Calculated properties

Task: estimate the r2SCAN+rVV10//rev-vdW-DF2 result for H2O adsorbed on Mo(110) precovered with 1.1 PhMe per nm² (surface cell area 1.75 nm²) (remark: the same calculation in rev-vdW-DF2 missed its lab check on clean surfaces; the clean surface's cell may differ in width).
Answer: E_ads − E_ads(clean surface), positive if weaker 0.07 eV

Q: What does optB88-vdW//rev-vdW-DF2 give for CH3CH2I adsorbed on Ru(0001) precovered with 3.1 Me-amd per nm² (1.59 nm² cell, Me-amd: N,N'-dimethylacetamidinate) (remark: the same calculation in rev-vdW-DF2 missed its lab check on clean surfaces; the clean surface's cell may differ in width)?
A: The E_ads − E_ads(clean surface), positive if weaker is 0.77 eV.

Q: What does r2SCAN+rVV10//rev-vdW-DF2 give for HCO on the (111) face of iridium precovered by N,N′-dimethylacetamidinate at 2.5 per nm² (1.61 nm² cell, Me-amd: N,N'-dimethylacetamidinate) (remark: the same calculation in rev-vdW-DF2 missed its lab check on clean surfaces; the clean surface's cell may differ in width)?
A: The E_ads − E_ads(clean surface), positive if weaker is 0.03 eV.

Task: estimate the r2SCAN+rVV10//rev-vdW-DF2 result for OH on the (111) face of rhodium precovered by N,N′-dimethylacetamidinate at 2.5 per nm² (1.57 nm² cell, Me-amd: N,N'-dimethylacetamidinate) (remark: the same calculation in rev-vdW-DF2 missed its lab check on clean surfaces; the slab's lower magnetic state isn't used; the clean surface's cell may differ in width).
Answer: E_ads − E_ads(clean surface), positive if weaker -0.01 eV

Task: estimate the RPBE//rev-vdW-DF2 result for CoCp(CO)2 adsorbed on Si-terminated CoSi2(111) precovered with 8.1 Cl per nm² (1.49 nm² cell) (remark: the same calculation in rev-vdW-DF2 missed its lab check on clean surfaces; the surface itself rearranges; it binds differently on the clean surface).
Answer: E_ads − E_ads(clean surface), positive if weaker 0.06 eV

Task: estimate the optB88-vdW//rev-vdW-DF2 result for Sc(N(CH3)2)3 adsorbed on Al/Sc-terminated Al3Sc(111) precovered with 3.4 CH3CH(CH2)CH3 per nm² (surface cell area 2.03 nm²) (remark: the same calculation in rev-vdW-DF2 missed its lab check on clean surfaces; it binds differently on the clean surface).
Answer: E_ads − E_ads(clean surface), positive if weaker 1.85 eV

Task: estimate the rev-vdW-DF2 result for AlCl3 adsorbed on Al-terminated RuAl(100) precovered with 2.5 acac per nm² (1.61 nm² cell, acac: acetylacetonate) (remark: this method missed its lab check on clean surfaces; the clean surface's cell may differ in width; it binds differently on the clean surface).
Answer: E_ads − E_ads(clean surface), positive if weaker -0.22 eV